Computed values

- Hf₂TiTe₆ (No. 12): r²SCAN+D3(BJ) cell volume per atom 29.5 A^3/atom